Task: estimate the r2SCAN+D3(BJ) result for HfNb2TiO8 [No. 35].
Answer: N(E) within ~0.4 eV of E_F 0.351 states/eV per atom, spin polarisation in the vicinity of the Fermi level 79.12 % and maximum spin magnetic moment on a single atom 0.652 μ_B

Task: estimate the HSE06 result for a neutral Ta interstitial in TaAl [P63/mmc] (36-atom cell).
Answer: N(E) within ~0.4 eV of E_F 0.326 states/eV per atom

Task: estimate the v2-sregTM result for a neutral Cu-on-Pd antisite in Sr2PdCuAs2 [No. 187] (24-atom supercell).
Answer: N(E) within ~0.4 eV of E_F 0.182 states/eV per atom

Q: What does rev-vdW-DF2 give for PdPt2NiS8 [No. 12]?
A: The N(E) within ~0.4 eV of E_F is 0.198 states/eV per atom and the mixing energy relative to Pt3NiS8 and Pd3NiS8 in the R-3m structure is -0.271 meV per atom.